- the reaction (CH3)3CNH2* → (CH3)3CNH* + H* on Mo(110) precovered with 1.8 CH2CHCHCH2 per nm², 1.12 nm² cell: RPBE//rev-vdW-DF2 (remark: the layer has a lower arrangement that the search missed) Ea from the adsorbed reactant 0.81 eV, ΔETS relative to the clean surface (gas-phase reference for both) 0.28 eV
- monoclinic zirconium oxide, vanadium interstitial defect, in the lowest form on its migration path: DFT-HSE06 (remark: a rival form or path lies close; the supercell may bias an open shell's anisotropy; not checked against measurements) lowest diagonal component of the elastic dipole tensor in its principal axes, for charge state +2 and a Fermi level at the valence band edge (positive if it swells the crystal) -4.2 eV, middle of the three eigenvalues of the elastic dipole P, charge state q = +2, Fermi level pinned at the VBM, P > 0 for expansion 12.1 eV, elastic dipole tensor, max. principal value (q = +2, EF at VBM, > 0 for expansion) 18.9 eV
- ferroelectric Pca21-phase Hf0.5Zr0.5O2 with uncompensated V_O (3.12% of O sites), (111) film at 0% biaxial strain, one quasi-random Hf16Zr16O62 cell, uniform polarization reversal with the polar and spacer layers swapping roles: r²SCAN+rVV10 (remark: not checked against measurements) ferroelectric switching energy barrier 65.1 meV per formula unit, energy of the polarization-reversed state with respect to the starting state, for a fixed dopant arrangement 15.8 meV per formula unit, spontaneous polarization Ps (half the switched charge along c) 54.9 μC/cm², spontaneous polarization Ps perpendicular to the film plane 32.1 μC/cm²
- NiCl/Si-covered δ-Ni2Si(100) (b < a < c, Ni-terminated, 13.4 Si/nm²), 1.05 nm² cell: rev-vdW-DF2 smallest bond length between Ni of the adsorbate and Si of the surface 2.22 angstrom, intramolecular Ni–Cl bond length of the adsorbed species 2.10 angstrom
- reaction NiCp(NO)(g) + 1/2 (CH3)3CNH2(g) → Ni(s) + 9/4 C2H4(g) + 3/2 HCN(g) + CO(g): optB88-vdW//rev-vdW-DF2 (remark: this method missed its lab check, putting depositions too far uphill) E_elec(products) − E_elec(reactants) 2.06 eV, thermodynamic driving force as ΔG of reaction at 200 °C, each gas at 1 bar -0.82 eV, thermodynamic driving force as ΔG of reaction at 300 °C, each gas at 1 bar -1.35 eV, thermodynamic driving force as ΔG of reaction at 400 °C, each gas at 1 bar -1.89 eV
- bare (001) surface of C54-TiSi2, O atom (in C6MoO5; bonded to C; one of 4 alike) of reacted Mo(CO)6 (split into C6MoO5 (on Si and Ti) and O (on Si and Ti)), coverage 0.64 per nm²: r²SCAN on r²SCAN+rVV10 geometries (remark: the thin slab distorts; the surface is metastable, as it has a lower form; other products may be lower) ground-state Bader charge of O -1.16 e, Bader charge of O with the core hole (hole charge included) -0.75 e, change in adsorbate Bader electron population from the ground state to the core-hole state (overestimates electron transfer) 0.70, range of initial-state O 1s core-level shifts among like atoms (max − min) 0.46 eV
- Al2O3 (aluminium oxide), Al knock-on, corundum structure, bonded to 6 O, 190-atom cell at 0 K, kicked about 3° off [000-1], 61° from pointing at a bonded neighbour, on a line that passes 0.2 Å from the Al atom 3.8 Å ahead, one trajectory after a recoil of 15.7 eV: r²SCAN molecular dynamics time at which the potential energy reaches its maximum 30.4 fs, distance of the primary knock-on atom (PKA) from its initial position when the potential energy is highest 2.33 angstrom, Al–Al distance of closest approach in the simulation cell 1.89 angstrom, Al–O distance of closest approach in the simulation cell 1.60 angstrom, O–O distance of closest approach in the simulation cell 2.32 angstrom
- [Bi(C2H7O7P2)(H2O)7]2+ (solvent: water), dodecahedral, singlet, ligand bound by 1 phosphoryl O, protonated at alcohol O and phosphoryl O ×3; ligand, in any protonation state: 1-hydroxyethane-1,1-diphosphonate: B3LYP-D4/C-PCM with 12 explicit outer waters avg. d(Bi–O_phosphoryl) 2.356 angstrom, mean bond length ⟨Bi–Ow⟩ 2.566 angstrom, number of solute–outer water hydrogen bonds with the solute as donor 12, number of hydrogen bonds accepted from outer-sphere water molecules 6
- TaB2 (tantalum diboride) (space group P6/mmm), Ga atom occupying a B lattice site: PBEsol on r²SCAN geometries (remark: not checked against measurements) Ga impurity formation energy, referenced to bulk Ga and bulk B 3.91 eV
- decomposition of Si3H8* to SiH3SiH2SiH2* + H* over silicon-terminated NbSi2(10-12) with preadsorbed iodine (5.2 atoms/nm²), 1.53 nm² cell: harmonic transition-state theory on rev-vdW-DF2 (remark: this method missed its lab check on clean surfaces' barriers; the layer rearranges into a higher form than its reference, and a lower one may exist; the surface itself rearranges; no saddle, as the path falls straight to the products) log10 of the reverse rate constant in s⁻¹ at 300 °C, per site at unit coverages 6.9
- HfO2/SiO2/strained-Si0.75Ge0.25(001) stack (Si in-plane lattice parameter), Si atom (bonded to 1 S at 2.11 Å, 2 Ge at 2.34 Å and 1 Si at 2.42 Å; bonded to the added S; 0.9 Å into the Si0.75Ge0.25 from the Si0.75Ge0.25/SiO2 interface at the channel's lower face) at a Si dangling bond (backed by two Ge and one Si) with added S (charge -1; 0.2 Å into the Si0.75Ge0.25 from the Si0.75Ge0.25/SiO2 interface at the channel's lower face) in a stack: r²SCAN ΔSCF on HSE06 geometries (remark: atoms' shifts narrowly missed their lab check; one small model of the interface; the alloy is an ordered stand-in; the frozen core made Si's shifts 12% too large in test molecules) ΔEB(Si 2p) relative to the same atom in the defect-free system 0.31 eV
- pristine AlN(10-10), ordered monolayer of the carboxylic acid C13H26O2 (R-COOH → RCOO* + H*, R = dodecyl, H* on a surface anion), 3.24 molecules per nm², 1 per cell: optB88-vdW on rev-vdW-DF2 geometries (remark: this kind of calculation missed its lab check; such changes were mostly too negative) work function shift relative to the uncoated surface, from the vacuum potential step in the absence of band bending -1.50 eV
- GaAs (gallium monoarsenide), complex of an As-on-Ga antisite and a H interstitial defect, net spin 0 μB at charge +1 and 1 μB at charge 0, in a metastable form at charge +1: HISS (remark: one charge is never the lowest (negative U); from an extrapolated curve; such barriers missed their lab check, and real ones can be far lower) classical activation energy for electron capture at charge +1, from the CC diagram 0.88 eV
- non-crystalline In–Ga–Zn oxide with [In]:[Ga]:[Zn] = 2:1:3, O atom (bonded to 3 In and 1 Zn; 3.17 Å from the defect) at an O vacancy holding two H (charge +2; as one H on metal and a hydroxyl; the missing O was bonded to 2 In and 2 Zn; nearest metals In at 2.1 Å, In at 2.2 Å, Zn at 2.6 Å, Zn at 3.1 Å and Zn at 3.2 Å): LAK on r²SCAN geometries (remark: such values missed their lab check; a learned potential made the glass) ¹⁷O C_Q 1.97 MHz
- monolayer of NbOI2-structured NbOClI with its Cl above and its I below, in a form that is antipolar, with alternate rows of cells reversed, on the polar form's lattice: r²SCAN+rVV10 (remark: not checked against measurements) energy change on going from the polar form to this one 0.0 meV per 8-atom cell
- gaseous Fe(CO)3(py)⁺, cation of: tricarbonyl(pyridine)iron: ωB97M-V//ωB97X-D3(BJ) (remark: a ground state's spin is unsure) ground-state 2S + 1 value 4